compound  system  method  mean distance to the nearest neighbour [Å]  height between the outermost atoms [Å]  lattice constant a [Å]  mean distance from the Ge site to its 4 nearest neighbours [Å]
germanium monoxide  ultrathin sheet  DFT (PBEsol)  2.071  2.113  3.564  2.071